When an In atom (neighbours O at 2.07, 2.08 and 2.15 Å; nearest metal Ga at 2.93 Å; 1.99 Å from the defect) with the most spin in its sphere at an O vacancy with one H 2.5 Å away (charge 0; as H on metal; the missing O was bonded to 1 In, 1 Ga and 1 Zn; the metals nearest to the vacant site are In at 2.0 Å, Zn at 2.2 Å, In at 2.6 Å, Ga at 3.1 Å and Zn at 3.1 Å) in InGaZnO4 in a low-density amorphous state at 5.24 g/cm³ is calculated with r2SCAN meta-GGA (remark: a learned potential made the glass; this form is never the stable one in HSE06), the s-projected atomic spin population (PAW sphere) is 0.133 electrons, the p-projected spin density integrated over the atomic PAW sphere is 0.121 electrons and the d-orbital spin population in the atom's PAW sphere is -0.002 electrons.